Calculated properties

1. the reaction IrO(hfac)* → IrO* + hfac* on Ir(211), hfac: hexafluoroacetylacetonate: rev-vdW-DF2 (remark: the saddle is mainly another motion than the bond's breaking) Ir-O separation at the saddle point for the dissociating bond 2.60 angstrom, TS imaginary mode frequency with a frozen slab (absolute value) 165 1/cm, q_ads(TS), net Bader charge -0.84 e, ZPE correction to Ea,fwd 0.00 eV